Calculated properties

the reaction MoH2(EtCp)2* → MoH2(EtCp)* + (EtCp)* on Mo(110) precovered with 9.1 CO per nm², 1.75 nm² cell | harmonic transition-state theory on rev-vdW-DF2 (remark: this method missed its lab check on clean surfaces' barriers; the barrier may be far too high, as the path may not begin at the reactant's lowest pose; the barrier may be far too high, as the top wasn't joined to the reactant; no saddle, as the path falls straight to the products; may be too fast, as any rise to the separated fragments isn't counted) | log10 of the reactive sticking probability at 300 °C, assuming no blocking by the layer 0.0
breakup of surface-bound HCOOH into adsorbed HCO and OH fragments on the (0001) face of ruthenium already carrying 5.9 CO per square nanometer, slab area 1.02 × 10⁻¹⁴ cm² per cell | harmonic transition-state theory on optB88-vdW//rev-vdW-DF2 (remark: the same calculation in rev-vdW-DF2 missed its lab check on clean surfaces' barriers; any barrier to entering the layer is left out) | log10 of the reactive sticking probability at 300 °C, assuming no blocking by the layer -0.4
the reaction Rh(acac)(cod)* → Rh(cyclo[CH2CH2CHCHCH2CHCHCH])(acac)* + H* on Rh(211) precovered with 7.9 O per nm², 1.78 nm² cell, acac: acetylacetonate, cod: 1,5-cyclooctadiene | harmonic transition-state theory on r²SCAN+rVV10//rev-vdW-DF2 (remark: the same calculation in rev-vdW-DF2 missed its lab check on clean surfaces' barriers; the barrier may be too high, as the path starts above the reactants' lowest state; the surface itself rearranges; any barrier to entering the layer is left out; the slab's lower magnetic state isn't used; may be too fast, as any rise to the separated fragments isn't counted) | log10 of the reactive sticking probability at 300 °C, assuming no blocking by the layer 0.0